First-principles data

Formula, Symmetry, Case, Functional, Remark, Substitutional energy [eV]
Al2BAs3, I-4m2, "Si substituting for B, 1 in 5", r²SCAN, -, -0.34
Y4RhAl, F-43m, "Au-for-Rh substitution, 1 of 4 replaced", SCAN+rVV10, doubtful: it includes the strain energy of another functional's geometry, -0.09
cubic SnO2, Pa-3, "Co-for-Sn substitution, 1 of 8 replaced", TM, doubtful: it includes the strain energy of another functional's geometry, 4.01
TiNbCN, I41md, "Mo substituting for Nb, 1 in 8", r²SCAN, -, 1.66
HfTa2Nb2C5, R-3m, "Ti-for-Ta substitution, 1 of 8 replaced", PBEsol, -, -0.76
monoclinic InVO4, C2/m, "Nb-for-In substitution (site 2 of 2), 1 of 4 replaced", PBEsol, -, -1.96
Ta3Nb5P8, Cm, "Ge-for-P substitution (site 4 of 8), 1 of 16 replaced", HSE06, -, 2.03
InGa5PAs5, Pm, "Al substituting for Ga (site 4 of 5), 1 in 10", optB88-vdW, doubtful: it includes the strain energy of another functional's geometry, -0.57
Cu3Au-type MnPt3, -, "Pd-for-Pt substitution, 1 of 24 replaced", PBEsol, -, 0.16
body-centered cubic W, -, "Ce at a substitutional site, 1 of 32 replaced", PBEsol, -, 2.47
TaMo2, P-3m1, "W-for-Mo substitution (next to 2 Mo and 6 Ta), 1 of 24 replaced", PBEsol, -, 0.12
Ag3VSSe3, R3m, "P-for-S substitution, 1 of 4 replaced", HSE06, doubtful: it includes the strain energy of another functional's geometry, 1.81
NbRu2Al, Fm-3m, "Fe substituting for Ru, 1 in 16", LDA, doubtful: it includes the strain energy of another functional's geometry, 0.44
tetragonal MoGe2, -, "Sr-for-Mo substitution, 1 of 9 replaced", BEEF-vdW, -, 2.70
CuAu-type NiPt, -, "Ru-for-Ni substitution, 1 of 16 replaced", r²SCAN, -, 0.60
BaIr2Ga3, Cmcm, "Al-for-Ga substitution (6-fold site), 1 of 12 replaced", SevenNet-l3i5 (machine-learned potential), -, -0.63
YScO2, R-3m, "Bi-for-Sc substitution, 1 of 7 replaced", vdW-DF-cx, doubtful: it includes the strain energy of another functional's geometry, 1.23
gamma-CuMoO4, -, "In-for-Cu substitution (site 2 of 3), 1 of 6 replaced", r2SCAN+rVV10, doubtful: it includes the strain energy of another functional's geometry, -2.19
HfZrSn2S8, C2/m, "Se-for-S substitution (next to 1 Hf, 1 Sn and 1 Zr), 1 of 16 replaced", PBEsol, -, 0.28
Sr5Ca2, C2/m, "Ba-for-Ca substitution, 1 of 8 replaced", HSE06, -, 0.03
tetragonal SrCuO2, -, "Ba-for-Sr substitution, 1 of 8 replaced", AM05, doubtful: it includes the strain energy of another functional's geometry, 0.62
thortveitite (Sc2Si2O7), C2/m, "Rh substituting for Sc, 1 in 8", MS0, doubtful: it includes the strain energy of another functional's geometry, 8.23
Ag2Al2STe3, C2, "As-for-S substitution, 1 of 4 replaced", r²SCAN, -, 1.93
ZrTiTe4, P2/m, "Bi substituting for Zr, 1 in 4", vdW-DF3-opt1, doubtful: it includes the strain energy of another functional's geometry, 2.80